DFT results

With PBEsol, we obtain for AuLa2Sb in P4/mmm (remark: without LO-TO splitting) a highest optical phonon frequency at Γ of 146 cm-1.
Calculations on In4BAs5 in R3m with rMS-RPBEl yield a DOS within ~0.2 eV of EF of 0.043 states/eV per atom.